First-principles data

Sc2ZrAg (Fm-3m), (311) surface
functional: r²SCAN
surface energy γ: 1.30 J/m2

monoclinic Sr7Cu8ZnO16 (Cm)
functional: r2SCAN+U
computed bandgap energy: 0.63 eV

triclinic YAl31C16Se8S8 (P1)
functional: r²SCAN
volumetric mass density: 3.24 g/cm^3
energy above the convex hull of competing phases: 55 meV/atom
E_coh: 5.03 eV per atom

antiperovskite Mn3SnN, (310)-oriented surface
functional: r²SCAN
surface energy γ: 1.04 J/m2